{"formula": "Sc2FePt", "sg": "Fm-3m", "case": "neutral O interstitial, 32-atom cell", "xc": "r2SCAN", "spin polarisation near the Fermi level [%]": -42.47, "largest spin moment on one atom [μB]": 2.405}